Calculated properties

1. GaMg2CaN3 (Cm): r2SCAN, for one domain at 0 K absolute c-axis piezoelectric strain coefficient d_33 7.1 pC/N
2. BaF2 (P-62m): r2SCAN, for one domain at 0 K absolute c-axis piezoelectric strain coefficient d_33 0.0 pC/N